1. Ag₂BiCl₆Tl (R-3, no. 148): WC computed band gap 2.85 eV
2. CoNi₂Ti (P4/mmm, no. 123): mBEEF computed band gap 0.00 eV
3. C₂SiTi (Pmc2₁, no. 26): HSE06 computed band gap 1.39 eV
4. SeSnTe, atomically thin sheet, strained +2% along both in-plane axes: HSE06 computed band gap 0.47 eV
5. TiRhP (Pnma): HSEsol computed band gap 0.00 eV
6. AsO₆SbU, atomically thin sheet: HISS computed band gap 4.64 eV
7. Ba₆SSe₃Te₂ (C2/m, no. 12): HSE06 computed band gap 2.50 eV
8. Cu₃SSeTl₂ (R3m, no. 160): BEEF-vdW computed band gap 0.00 eV
9. CrN₅Ta₃V (R3m, no. 160): PBEsol computed band gap 0.00 eV
10. Cu₂Mn₂NiO₆ (R3, no. 146): HSE06 computed band gap 1.29 eV
11. Cs3AuGe4 (Pmmn): HSE06@PBE computed band gap 1.31 eV
12. Ge₃N₄Nb₃O₆ (Amm2, no. 38), using the Zr₃Nb₃N₄O₆ cell parameters: PBEsol computed band gap 0.00 eV